First-principles data

We ran r²SCAN on HSE06 geometries on the B-vacancy pair (B_Ga–V_As) in ZB gallium monoarsenide (charge 0, spin 1/2, about Cs symmetry, nucleus: As with 4 Ga at 2.45 to 2.46 Å, 5.87 Å from the atom with the most spin) (remark: this charge is never the stable one; the isotropic part lacks core polarization; in a test radical the isotropic part was over 25% off the all-electron value) and found that its Fermi contact hyperfine constant of ⁷⁵As is 76.7 MHz and its ⁷⁵As dipolar hyperfine coupling A_dip (A∥ = A_iso + 2A_dip) is 6.57 MHz.